DFT results

Formula  System  Functional  Remark  Result
adsorbed CHCHCHCHCCHC on Ir(111)  -  RPBE//rev-vdW-DF2  the same calculation in rev-vdW-DF2 missed its lab check  formation energy (against CH4(g) and H2(g)) 8.83 eV
a-In-Ga-O (cation ratio In:Ga = 3:1)  O atom (of a hydroxyl; neighbours In at 2.14 Å (which has 6 O), In at 2.31 Å (6 O); H at 0.968 Å; 0.97 Å from the defect) at interstitial H (charge -1; as a hydroxyl; nearest metals In at 2.6 Å, Ga at 2.8 Å, Ga at 2.8 Å, In at 2.9 Å and Ga at 3.0 Å)  LAK on r²SCAN geometries  such values missed their lab check; a learned potential made the glass; it may ionize in a larger cell; metals trap two of the electrons, and in HSE06 such forms are almost never as stable as charge +1  quadrupole coupling C_Q of ¹⁷O -7.72 MHz; field-gradient asymmetry η 0.29
gaseous AsH2(NMe2)  name: (dimethylamino)arsine  r²SCAN-D4//ωB97X-D3(BJ)  not checked against measurements  vertical ionization energy 8.33 eV; adiabatic ionization energy 7.50 eV
single Nb atom on free-standing graphene with a six-atom vacancy (one ring removed) whose 6 edge atoms are substituted by N  -  r²SCAN+rVV10  this method missed its lab check  binding energy (at its deepest site, against the free atom, positive if bound) 6.73 eV; energy relative to bulk Nb (at its deepest site) 0.03 eV; energy relative to an adatom on the pristine sheet (at its deepest site) -5.49 eV